DFT results

Within WC, a neutral vacancy on the tantalum sublattice in rhombohedral HfTaC2 in No. 166 (vs. pure elements, 28 atoms/cell) (remark: doubtful: it includes the strain energy of another functional's geometry) is found to have an energy of formation of 6.6 eV.
A selenium-on-sulfur substitution (site 1 of 4) in hexagonal ZrTaMo2S8 in No. 187 (sublattice concentration 1/32) was studied in GFN1-xTB (tight binding) (remark: doubtful: it relaxed to a cell whose proportions differ from the given one's by over 8%), where its N(E) within ~0.4 eV of EF equals 0.296 states/eV per atom.
Within r²SCAN, neutral cobalt on the iridium site in monoclinic Ir4Co in No. 12 (supercell of 30 atoms, under cobalt-rich conditions) is found to have an energy of formation of 0.3 eV.
Sr2MnCu3As4 in P-4m2 was studied in r²SCAN (remark: not the ground state), where its N(E) within ~0.4 eV of EF equals 0.199 states/eV per atom, its spin polarization near the Fermi level equals 15.26 % and its largest single-site spin moment (m_max) equals 4.251 μB.
Within HSE, the (110) tetragonal HfTa2Mn3 surface in No. 123 (8.6 Å thick film) is found to have a calculated band gap of 0.0 eV.
A molybdenum-on-vanadium substitution in A15 V3Sn (dopant: Mo, 16.7%) was studied in GGA-PBEsol, where its N(E) within ~0.4 eV of EF equals 1.182 states/eV per atom.
A platinum-on-nickel substitution in tetragonal HfNi2Si2 in No. 139 (sublattice concentration 1/10) was studied in GGA-PBEsol, where its substitution energy E_sub equals 0.0 eV.
Within r²SCAN+SOC, the (100) tetragonal Y2ZrP3 surface in No. 139 (5.8 Å thick film) (remark: doubtful: it includes the strain energy of another functional's geometry) is found to have a surface energy γ of 1.6 J m-2.